Computed values

Au3Sc (space group P6_3/mmc), (0001) facet, 7.2 Å film | PBEsol (remark: doubtful: it includes the strain energy of another functional's geometry) | surface energy 1.31 J/m2
CdMn3Se4 (space group P3m1), Bi atom occupying a Se lattice site (site 4 of 4), under +2.4% of biaxial strain in the (0001) plane, 25% Bi | PW91 | net spin moment of the cell 14 μB | largest spin moment on one atom 4.637 μB
B1 ClLi, (001) facet, 5.1 Å film | revTPSS | ionization energy 7.21 eV
C (space group I4_1/amd), B at a substitutional site, under -1% of biaxial strain in the (001) plane, 1 in 32 | MACE-MPA-0 (machine-learned potential) | substitution energy 1.00 eV
ordered In0.4Ga0.4Al0.2Sb (space group C222_1) | PET-OMat-S (machine-learned potential) | volume 32.6 Å³/atom
BaPSe3 (space group P2_1/c), (010) facet, 8.1 Å film | PW91 | electron affinity 4.32 eV
PtSe2Te2Ti (space group Cm), isolated sheet, 2 layers | rev-vdW-DF2 | computed band gap 0.00 eV
CaMgFeH6 (space group F-43m), Al substituting for Fe, 1 in 4 | mBJ (remark: doubtful) | net spin moment of the cell 1 μB
Mg2O4Ti (space group P4_122), Cl atom occupying an O lattice site (next to 3 Mg and 1 Ti), 1 in 16 | PBE+U | computed widest gap near the Fermi level 3.757 eV | computed gap between filled and empty levels 0.000 eV
CdO3Sn (space group C2/m), (001) facet, 21.6 Å film | PBEsol | ionization energy 7.29 eV
rutile IrO2 | LDA | density of states within about 0.4 eV of the Fermi level 0.468 states/eV per atom
ordered Ba1.5Sr0.5Bi (space group Immm) | PET-OMAD-S (machine-learned potential) | bulk modulus 23 GPa
MnP, slab cut parallel to the (100) plane, about 8 Å thick, with Te for the outermost P | HSE06 | net moment 1.67 μB/atom
wurtzite BN, (10-10) facet, 11.0 Å film | PBEsol | mean distance to the nearest neighbour 1.509 Å | distance between the film's outermost nuclei 9.420 Å | shortest distance between two atoms 1.390 Å
Ag, (001) facet, 4.1 Å film | PBEsol | surface energy 1.14 J/m2; vs experimental value: Ag (Fm-3m): mean surface energy 1.14 J/m² (crystal-vapor)
ordered GeS0.25Se0.75, isolated sheet | LDA | ionization energy 4.44 eV